LaErSc2O6 in Pmc21 was studied in r²SCAN, where its shear modulus equals 86 GPa and its Young's modulus equals 222 GPa.
Within r²SCAN, Tl2Zn3Te4 in P-3m1 is found to have a shear modulus of 15 GPa and a Young's modulus of 39 GPa.
Within r²SCAN, Li2CuTaS4 in P-42m is found to have a shear modulus of 10 GPa and a Young's modulus of 25 GPa.
aragonite CaCO3 in Pnma was studied in r²SCAN, where its shear modulus equals 39 GPa and its Young's modulus equals 99 GPa. In experiments on it, the shear modulus is 38.8 GPa (aragonite) and the Young's modulus is 92.6 GPa (aragonite).
CdZnSb3As in P41 was studied in r²SCAN, where its shear modulus equals 21 GPa and its Young's modulus equals 55 GPa.
Within r2SCAN+rVV10, YBeGe2 in Cmcm is found to have a shear modulus of 36 GPa and a Young's modulus of 95 GPa.
Within r²SCAN, NaY2S3 in P63/mmc is found to have a shear modulus of 37 GPa and a Young's modulus of 90 GPa.
Ta3Nb3Sn2 in R32 was studied in r²SCAN, where its shear modulus equals 24 GPa and its Young's modulus equals 69 GPa.
Ti3TaN4 in Pm-3m was studied in r²SCAN, where its shear modulus equals 195 GPa and its Young's modulus equals 485 GPa.
Within r²SCAN, MgZn2O3 in P3m1 is found to have a shear modulus of 45 GPa and a Young's modulus of 122 GPa.
Within r²SCAN, Ta6WMo5N8 in Pmm2 is found to have a shear modulus of 185 GPa and a Young's modulus of 468 GPa.
MgInBr3 in Pnma was studied in r2SCAN+rVV10, where its shear modulus equals 12 GPa and its Young's modulus equals 30 GPa.
Within r²SCAN, NiPt2Se3 in P42/mbc is found to have a shear modulus of 34 GPa and a Young's modulus of 94 GPa.
V2CAs MAX phase was studied in r²SCAN, where its shear modulus equals 130 GPa and its Young's modulus equals 324 GPa.
Within r²SCAN, RuBO3 in R-3c is found to have a shear modulus of 96 GPa and a Young's modulus of 253 GPa.
KAsP2O7 in P-1 was studied in r²SCAN, where its shear modulus equals 20 GPa and its Young's modulus equals 50 GPa.